DFT results

potassium sodium nickel oxide KNaNi₂O₄ (space group Cm) by r²SCAN+U -> energy of formation -1.3 eV/atom
potassium bismuth titanium oxide KBiTi₂O₆ (space group I4mm) by r²SCAN+rVV10 -> theoretical band gap 2.9 eV; vs expt.: K0.5Bi0.5TiO3 (alloy, P4mm): optical gap 3.01 eV (ceramic, direct, UV-visible)